formula & space group & case & method & remark & result \\
\hline
Ga2PSb & C2/m & - & PBEsol & - & density of states N(E) averaged over approximately E_F ± 0.2 eV 0.414 states/eV per atom; mean Fermi speed 9.474 10⁵ m/s \\
FeV2S6 & C2/m & - & r2SCAN+D3(BJ) & - & density of states N(E) averaged over approximately E_F ± 0.2 eV 0.309 states/eV per atom \\
Sc3As2S & Immm & -3% equibiaxial strain in (100) & LDA (VWN) & doubtful: the average over energy may be far from the value at the Fermi level itself, and can even change the other way & density of states N(E) averaged over approximately E_F ± 0.2 eV 0.304 states/eV per atom \\
La2YO3 & P-3m1 & +2.4% biaxial strain in the (0001) plane, other dimensions held & GAM & - & density of states N(E) averaged over approximately E_F ± 0.2 eV 0.608 states/eV per atom; total energy per atom referenced to zero strain 11.23 meV atom⁻¹; half-trace of the in-plane stress tensor (compression negative) 5.367 GPa \\
WNbS3Te & P3m1 & - & PBEsol & - & density of states N(E) averaged over approximately E_F ± 0.2 eV 0.474 states/eV per atom \\
ZrNbRuC & P6_3mc & - & LDA & - & density of states N(E) averaged over approximately E_F ± 0.2 eV 0.513 states/eV per atom \\
Ti4ZnCoN2 & Amm2 & +1.2% equibiaxial strain in (010) & HISS & - & density of states N(E) averaged over approximately E_F ± 0.2 eV 0.361 states/eV per atom; total energy per atom referenced to zero strain 4.525 meV atom⁻¹; half-trace of the in-plane stress tensor (compression negative) 5.298 GPa \\
Ti2Ni3 & C2/m & - & r2SCAN+rVV10 & - & density of states N(E) averaged over approximately E_F ± 0.2 eV 0.856 states/eV per atom \\
CaLuNi2As2 & P-3m1 & - & MS2 & - & density of states N(E) averaged over approximately E_F ± 0.2 eV 0.411 states/eV per atom \\
V6IrGa & Pm-3 & - & SCAN & - & density of states N(E) averaged over approximately E_F ± 0.2 eV 0.845 states/eV per atom \\
W2IrPt & P4/mmm & - & LDA & - & density of states N(E) averaged over approximately E_F ± 0.2 eV 0.514 states/eV per atom; mean Fermi speed 5.444 10⁵ m/s; Hill-averaged shear modulus G_H 205.2 GPa; isotropic Young's modulus in the Voigt–Reuss–Hill (VRH) scheme 518.5 GPa; elastic stiffness coefficient c11 531.4 GPa; elastic stiffness coefficient c12 329.0 GPa \\
VRuIrGa & F-43m & at 3 GPa & v2-sregTM & - & density of states N(E) averaged over approximately E_F ± 0.2 eV 0.724 states/eV per atom; mean Fermi speed 1.688 10⁵ m/s; near-E_F spin polarization 94.29 %; highest spin moment of any atom 0.950 Bohr magnetons \\
ZrPd5Ga & P4/mmm & - & PBEsol & - & density of states N(E) averaged over approximately E_F ± 0.2 eV 0.173 states/eV per atom; Hill-averaged shear modulus G_H 71.85 GPa; isotropic Young's modulus in the Voigt–Reuss–Hill (VRH) scheme 189.6 GPa; elastic stiffness coefficient c11 249.6 GPa; elastic stiffness coefficient c12 140.9 GPa; elastic stiffness coefficient c13 139.7 GPa \\
Al2ScZn & F-43m & lattice parameters set to Mg2ScZn values & vdW-DF3-opt2 & doubtful & density of states N(E) averaged over approximately E_F ± 0.2 eV 0.742 states/eV per atom; mean Fermi speed 5.828 10⁵ m/s \\
Ta2WMo & P4mm & - & TM & - & density of states N(E) averaged over approximately E_F ± 0.2 eV 0.615 states/eV per atom; mean Fermi speed 6.936 10⁵ m/s \\
AgAuTe2 & C2/m & - & vdW-DF & - & density of states N(E) averaged over approximately E_F ± 0.2 eV 0.262 states/eV per atom; mean Fermi speed 4.553 10⁵ m/s \\
ScRhPt2 & P4/mmm & uniaxial strain ε = -1% along [100] & optB88-vdW & - & density of states N(E) averaged over approximately E_F ± 0.2 eV 0.894 states/eV per atom; mean Fermi speed 4.058 10⁵ m/s; total energy per atom referenced to zero strain 0.958 meV atom⁻¹; tension-positive uniaxial stress -1.944 GPa \\
Ni2AuIn & P4/mmm & - & r2SCAN & - & density of states N(E) averaged over approximately E_F ± 0.2 eV 0.311 states/eV per atom \\
layered LiMoO2 & R-3m & at 2 GPa & PBEsol & - & density of states N(E) averaged over approximately E_F ± 0.2 eV 0.238 states/eV per atom; mean Fermi speed 6.654 10⁵ m/s \\
Ta2HfW3 & Cmmm & lattice parameters set to Ta2NbW3 values & r2SCAN & - & density of states N(E) averaged over approximately E_F ± 0.2 eV 0.903 states/eV per atom; Drude ħω_p (rms average over x, y and z) 7.274 eV; ρ_0λ averaged over transport directions 6.245 10⁻¹⁶ Ω m² \\
Nb5Hf & C2/m & lattice parameters set to Nb5V values & r2SCAN & - & density of states N(E) averaged over approximately E_F ± 0.2 eV 1.400 states/eV per atom \\
YBaCuFeO5 & P4mm & - & r2SCAN-L & not the ground state & density of states N(E) averaged over approximately E_F ± 0.2 eV 0.163 states/eV per atom; near-E_F spin polarization -0.02 %; highest spin moment of any atom 3.730 Bohr magnetons \\
MoTi3C4 & I4/mmm & - & LDA & - & density of states N(E) averaged over approximately E_F ± 0.2 eV 0.295 states/eV per atom \\
CaPdAlSi2 & I-4m2 & +3.6% equibiaxial strain in (100) & HSE06 & - & density of states N(E) averaged over approximately E_F ± 0.2 eV 0.175 states/eV per atom; total energy per atom referenced to zero strain 28.83 meV atom⁻¹; half-trace of the in-plane stress tensor (compression negative) 6.761 GPa \\